Computed values

r2SCAN+D3(BJ) predicts that tetragonal Ti4SnGeAs2Te4 [I-42m] (remark: doubtful: the cell and its end members may not have kept one structure) has an energy of mixing from Ti2GeAsTe2 and Ti2SnAsTe2 in the P-4m2 structure of 21.94 meV/atom.